Simulation summary

orthorhombic DySI (space group Pmmn, No. 59); r²SCAN+rVV10 shifted to the HSE06 gap; real part of the refractive index for E ∥ a at 589 nm: 2.36; index of refraction for b-polarized light (589 nm): 2.27; nc(589 nm): 2.23